{"compound": "CuPt₂Zn₈", "space_group": "Immm, No. 71", "method": "r2SCAN", "DOS at E_F [per eV per atom]": 0.25}
{"compound": "Rb2C6O4Br2·2H2O", "space_group": "P21/c", "method": "r²SCAN+rVV10", "O 2p orbital occupancy per atom": 4.8, "mean energy of the filled oxygen 2p states measured from the valence band edge [eV]": -4.06, "Br 4p orbital occupancy per atom": 5.0, "mean energy of the filled bromine 4p states measured from the valence band edge [eV]": -2.87}
{"compound": "Ba2Be2PuO6", "space_group": "R-3m", "method": "r2SCAN", "Pu magnetic moment [μ_B]": 3.54}
{"compound": "BiCaCl₆K", "space_group": "P-31c, No. 163", "method": "r²SCAN+rVV10", "⟨q_Bader⟩(K) [e]": 0.88, "⟨q_Bader⟩(Ca) [e]": 1.60, "⟨q_Bader⟩(Bi) [e]": 1.77, "⟨q_Bader⟩(Cl) [e]": -0.71}
{"compound": "Ga₂MgO₆V", "space_group": "P1, No. 1", "method": "r²SCAN+U", "single-crystal elastic constant C44 [GPa]": 86.2, "single-crystal elastic constant C55 [GPa]": 77.5, "single-crystal elastic constant C66 [GPa]": 105, "single-crystal elastic constant C14 [GPa]": -8.9, "single-crystal elastic constant C15 [GPa]": 4.1, "single-crystal elastic constant C16 [GPa]": 5.3}
{"compound": "Ni5PdS8", "space_group": "F-43m", "method": "r2SCAN", "real part ε_1 of the complex permittivity for 633 nm light": -7.8, "imaginary permittivity ε″ at 633 nm": 18}
{"compound": "K3NpO4(OH)2·2H2O", "space_group": "P21/c", "method": "r2SCAN", "energy spacing of the two uppermost valence bands [eV]": 0.00}
{"compound": "Ca10Si3O12(SO4)3F2", "space_group": "P-6", "method": "r2SCAN", "energy above the convex hull [meV/atom]": 11, "atomization energy per atom [eV/atom]": 5.69, "theoretical density [g/cm³]": 3.14, "experimental value": "Ca10Si3O12(SO4)3F2 (fluorellestadite, P63/m): density 3.03 g/cm³"}
{"compound": "CuF₆Pd₂", "space_group": "P4₂/mnm, No. 136", "method": "r²SCAN+U", "Cu–F nearest-neighbor distance [Å]": 1.92, "Pd–F nearest-neighbor distance [Å]": 2.12}
{"compound": "Pd12Cu3Ga", "space_group": "P4/mmm", "method": "r2SCAN", "color coordinate L*": 85, "a* value": 0.00, "CIE b*": 4, "CIELAB chroma": 4}
{"compound": "bismuth orthoborate", "space_group": "R-3c, No. 167", "method": "r2SCAN", "V_zz(Bi) [×10²¹ V/m²]": -3.85, "asymmetry parameter η of the Bi EFG tensor": 0.00, "unsigned quadrupole coupling constant (QCC) of Bi [MHz]": 39.3, "highest nuclear quadrupole resonance frequency of bismuth [MHz]": 6.55, "V_zz(B) [×10²¹ V/m²]": 3.06, "asymmetry parameter η of the B EFG tensor": 0.00}
{"compound": "DyFe₂O₈Pa", "space_group": "I-4m2, No. 119", "method": "r²SCAN+U", "formation energy per atom [eV/atom]": -2.58}
{"compound": "Cs₂PaSe₃", "space_group": "C2/m, No. 12", "method": "r²SCAN+rVV10", "Cs 5p orbital occupancy per atom": 6.0, "mean energy of the filled cesium 5p states measured from the valence band edge [eV]": -9.40, "Pa 6d orbital occupancy per atom": 2.3, "Pa 5f orbital occupancy per atom": 1.8, "mean energy of the filled protactinium 5f states measured from the valence band edge [eV]": -0.90, "Se 4p orbital occupancy per atom": 4.8}
{"compound": "AgCl₃KTl", "space_group": "P2₁/m, No. 11", "method": "r²SCAN+rVV10", "cell volume per atom [Å³ per atom]": 29.7}
{"compound": "HfPtRuZn", "space_group": "F-43m, No. 216", "method": "r2SCAN", "Zn 3d orbital occupancy per atom": 10, "mean energy of the filled zinc 3d states measured from the Fermi level [eV]": -7.45}
{"compound": "Be₂MgRb₂Se₄", "space_group": "C2/m, No. 12", "method": "r2SCAN", "Rb 4p orbital occupancy per atom": 6.0, "mean energy of the filled rubidium 4p states measured from the valence band edge [eV]": -11.03, "Se 4p orbital occupancy per atom": 4.9, "mean energy of the filled selenium 4p states measured from the valence band edge [eV]": -2.03}
{"compound": "cubic O₈Ti₃Zn₂", "method": "r2SCAN", "pressure coefficient of the band gap dE_g/dP [meV/GPa]": 6.5, "calculated band gap volume deformation potential [eV]": -0.91, "calculated rate of change of the minimum vertical gap with the natural logarithm of volume [eV]": -0.86, "inverse volume compressibility [GPa]": 140}
{"compound": "LaAmO4", "space_group": "R-3m", "method": "r2SCAN", "Am–O nearest-neighbor distance [Å]": 2.14, "La–O nearest-neighbor distance [Å]": 2.47}
{"compound": "ZnIrCl6", "space_group": "C2", "method": "r²SCAN+rVV10", "Zn-3d N(E_F) per eV per Zn atom": 0.021, "Ir-5d N(E_F) per eV per Ir atom": 2.43, "Cl-3p N(E_F) per eV per Cl atom": 0.37}
{"compound": "MnO₈P₂Sn", "space_group": "P2₁/m, No. 11", "method": "r²SCAN+U shifted to the HSE06 gap", "real part of the refractive index at 589 nm with the electric field 31° off the a axis": 1.72, "refractive index at 589 nm in a direction 5° from the b axis": 1.72, "principal index of refraction at λ = 589 nm with vibration direction 30° from c": 1.73}
{"compound": "Hf₄MnZn₃", "space_group": "P4/mmm, No. 123", "method": "r2SCAN", "magnetization M [μ_B/atom]": 0.00}
{"compound": "Pt7InAs2", "space_group": "I4/mmm", "method": "r2SCAN", "energy width ΔE of the hyperbolic window [eV]": 0.00, "average interband contribution to Im(ε) in the 800–2500 nm range": 40}
{"compound": "TiTa2Rh", "space_group": "P4mm", "method": "r2SCAN", "bare intraband plasma frequency ħω_p [eV]": 5.21, "lowest principal unscreened plasma frequency [eV]": 3.63, "first (lowest) plasmon energy [eV]": 16.43, "−ε′/ε″ (633 nm)": 0.33, "absorptance averaged over the solar spectrum in the opaque limit [%]": 36, "luminous transmittance T_lum for a 10 nm thin film [%]": 24}
{"compound": "Cu₂PtTiZn", "space_group": "P2₁/m, No. 11", "method": "r2SCAN", "Ti 3d orbital occupancy per atom": 3.1, "mean energy of the filled titanium 3d states measured from the Fermi level [eV]": -2.44, "Pt 5d orbital occupancy per atom": 9.1, "mean energy of the filled platinum 5d states measured from the Fermi level [eV]": -4.16, "Cu 3d orbital occupancy per atom": 9.7, "mean energy of the filled copper 3d states measured from the Fermi level [eV]": -3.23}